| compound | space group | case | functional | remark | top optical phonon [cm⁻¹] |
|---|---|---|---|---|---|
| TaW2Mo5 | I4/mmm | - | EAM (force field) | without LO-TO splitting | 272 |
| V2Ru3 | I4/mmm | - | PBEsol | without LO-TO splitting | 307 |
| AgNaSn2Cl6 | R3 | - | WC | without LO-TO splitting | 235 |
| Nb4C2SeSTe2 | Cm | +1.5% biaxial (100) strain at constant perpendicular cell length | r²SCAN+D3(BJ) | without LO-TO splitting | 570 |
| Ti2ZnAl | P4/mmm | - | HSE06 | without LO-TO splitting | 307 |
| tetragonal tin monophosphide | - | - | PBEsol | without LO-TO splitting | 226 |
| TiNbIn | I4mm | - | HSE06 | without LO-TO splitting | 230 |
| CsLiGeF6 | P312 | -1.5% biaxial strain in the (0001) plane | HSE06 | without LO-TO splitting | 617 |